{"compound": "α-SiO₂(101̄0) quartz with 7.6 vicinal Si–OH per nm²", "system": "reaction O-H* + WF6 → O-WF5* + HF (first ligand exchange), in-plane supercell area 1.31 nm²", "method": "r2SCAN+rVV10", "d(H–F) at the TS (bond formed) [Å]": 1.24, "d(W–O) at the TS (bond formed) [Å]": 1.95, "transition-state interatomic distance of the O–H bond broken in the reaction [Å]": 1.11, "transition-state interatomic distance of the W–F bond broken in the reaction [Å]": 2.06, "lower limit of the transition-state imaginary frequency [cm^-1]": 180}